Calculated properties

The band of the bend of CH bonded to two C and Hf (mixed with the rock of CH3 bonded to N; the 3rd highest in wavenumber of 6 such; 2 modes per cell) at the reacting site after the step Si-H* + HfCp(NMe2)3 → Si-Hf(C5H5)(NMe2)2* + HNMe2 on hydrogen-terminated silicon (100)-(2×1) with one hydrogen atom at each end of every dimer (cell area 1.2 nm²) was studied in r2SCAN+rVV10 (remark: the product may have lower forms), where its harmonic wavenumber (intensity-weighted mean) equals 1075 cm-1.

Within r2SCAN+rVV10, a loss peak (mostly the antisymmetric Si-H stretch of SiH2 bonded to I and O) in the infrared difference spectrum (after less before, reacting groups only, field normal to the surface, 20 cm-1 line width) of the step O-SiH2I* + H2O → O-SiH2(OH)* + HI (earlier: SiH2I2 binds at O-H and loses I as HI) on OH-terminated α-cristobalite SiO2(101) with 4.9 single Si-OH groups per nm² (cell area 1.6 nm²) (remark: such values missed their lab check in r2SCAN+rVV10; the product may have lower forms) is found to have a harmonic wavenumber of 2284 cm-1.